Simulation summary

## adsorbed Cl atom on the Si-terminated (011) surface of PtSi (cell axes b < a < c) carrying 15.8 preadsorbed Si per nm², 1.58 nm² cell
r2SCAN+rVV10//rev-vdW-DF2 results
remark: the same calculation in rev-vdW-DF2 missed its lab check on clean surfaces; the surface itself rearranges; the layer rearranges into a lower form than its reference; the search may have missed a lower arrangement of the layer
binding energy to the surface (negative if bound): -3.78 eV
adsorption energy penalty vs. the clean surface (positive = weaker binding): 0.22 eV

## gaseous Mo(NMe2)4, name: tetrakis(dimethylamido)molybdenum
binary-encounter-Bethe (BEB) theory on G0W0 levels//ωB97X-D3(BJ) results
remark: not checked against measurements
kiz (Maxwellian, Te = 2 eV): 3.7e-15 m³/s
kiz (Maxwellian, Te = 3 eV): 1.8e-14 m³/s
kiz (Maxwellian, Te = 5 eV): 8.1e-14 m³/s
kiz (Maxwellian, Te = 10 eV): 3.5e-13 m³/s

## reaction AlH3(N(CH3)3)* → AlH3* + N(CH3)3* on Al/Co-terminated CoAl(110) precovered with 14.3 Al per nm², 0.91 nm² cell
r2SCAN+rVV10//rev-vdW-DF2 results
remark: the same calculation in rev-vdW-DF2 missed its lab check on clean surfaces' barriers; the slab's lower magnetic state isn't used
reaction barrier measured from the adsorbed reactant: 0.87 eV
transition-state energy relative to the gas-phase reactant: -0.99 eV

## InP in F-43m, ordered alloy with Al on 1 of 8 In sites, neutral In7AlP8 cell of symmetry F-43m, in tension along [111], other stresses relaxed
RPBE results
tensile Cauchy stress σ at a strain of 15%: 9.78 GPa
tensile Cauchy stress σ at a strain of 16.2%: 9.68 GPa
tensile Cauchy stress σ at a strain of 17.5%: 9.36 GPa

## NH-terminated TiN(111) with NH at every N site of the next layer, reaction N-H* + TiBr4 → N-TiBr3* + HBr (first ligand exchange), 0.93 nm² cell
r2SCAN+rVV10 results
remark: not checked against measurements
adsorption energy before reaction, E(adsorbed) − E(separated): -1.24 eV
energy of the separated products relative to the separated reactants: -0.14 eV
energy change from the separated reactants to the separated products, at the energetically preferred site found: -0.91 eV
ΔE_rxn from the separated reactants to the adsorbed products, prior to desorption: -0.67 eV
energy required to desorb the gaseous product: 0.53 eV

## gaseous Pt(CO)3(NH3), name: amminetricarbonylplatinum
binary-encounter-Bethe (BEB) theory on G0W0 levels//ωB97X-D3(BJ) results
remark: not checked against measurements
maximum total electron-impact ionization cross section: 19.9 Å²
electron energy at which the ionization cross section peaks: 82 eV

## Ir(acac)3-based thermal ALD of iridium on iridium (100) with H2O as the reactant gas, doses: 10 Pa for 2 s then 100 Pa for 10 s, with 5 s purges, acac: acetylacetonate
a mean-field microkinetic model on rev-vdW-DF2 (worse than guessing on published processes) results
remark: this model missed its lab check; the model has no sink for the precursor's carbon, so any that stays limits growth; saturation is unsure, as dense layers rebuild the surface; self-limited growth
net number of Ir atoms deposited per unit area per cycle at 200 °C: 0.79 atoms/nm²
net number of Ir atoms deposited per unit area per cycle at 300 °C: 0.71 atoms/nm²
net number of Ir atoms deposited per unit area per cycle at 400 °C: 0.70 atoms/nm²

## Al2O3/GaN(0001), N atom (bonded to 4 Ga at 1.90 to 2.00 Å; 2.5 Å from the defect's centre; 1.6 Å into the GaN from the interface at the Ga face (0001) of GaN) at interstitial H (charge -1; 0.1 Å into the amorphous Al2O3 from the interface at the Ga face (0001) of GaN) in a stack
PBEsol ΔSCF on HSE06 geometries results
remark: atoms' shifts narrowly missed their lab check; one small model of the interface; the glass has partly ordered
N 1s core-level shift relative to the same atom in the defect-free structure: -0.90 eV
N 1s binding-energy shift excluding final-state screening, vs. the same atom with no defect: -0.90 eV
screening part of the defect-induced N 1s core-level shift (same atom, with vs. without the defect): 0.00 eV